First-principles data

According to PBEsol ΔSCF on r²SCAN+rVV10 geometries, a Cl atom (in Cl2HSi; bonded to Si, and to Ga of the surface) of reacted SiHCl3 (split into Cl2HSi (on Ga and N) and Cl (on Ga)) on bare (10-10) face of GaN (at a coverage of 1.01/nm²) (remark: its lab check passed, but had no case like this; other products may be lower) has a Cl 2p3/2 binding energy (referenced to the vacuum level of the adsorbate-free surface, calibrated to one measured line) of 205.26 eV.
At the PBEsol ΔSCF on r²SCAN+rVV10 geometries level, a surface O atom (bonded to H and 2 Zr, and to Hf of the adsorbate; 0.2 Å below the adsorbate-free surface's top heavy atom) beside the adsorbed product of the step O-H* + O-HfCl3* → (O)2HfCl2* + HCl (earlier: HfCl4 binds at O-H and loses Cl as HCl) on ZrO2(-111) (monoclinic, hydroxylated, bridging OH at 4.5 nm⁻²) (at a coverage of 0.75/nm²) (remark: its lab check passed, but had no case like this; the product may have lower forms) shows an O 1s binding energy (referenced to the vacuum level of the adsorbate-free surface, calibrated to one measured line) of 536.16 eV and an EB(O 1s) − EB(substrate O 1s) of 1.33 eV.
According to DFT (r2SCAN), Al substituting for Si next to F substituting for C in 4H-silicon carbide (4H phase, charge state +2, on the C site coordinated by 4 Si at 1.89 Å and the Si site coordinated by 4 C at 1.89 to 1.90 Å) has a Bader charge of one Si atom 3.8 Å from the defect center of 2.73 e, a Bader charge of one Si atom 3.9 Å from the defect center of 2.72 e, a Bader charge of one C atom 3.9 Å from the defect center of -2.72 e and a q_Bader(C) averaged over 2 atoms 4.0 Å from the defect center of -2.73 e.
According to DFT (r2SCAN), bcc W Σ5 (310)[001] symmetrical tilt grain boundary with Cl impurity (solute concentration at the boundary of 1 atom/0.79 nm²) (remark: this method missed its lab check) has a ΔE_seg for the most stable segregation site, bulk W substitutional reference (negative = attractive) of -2.34 eV.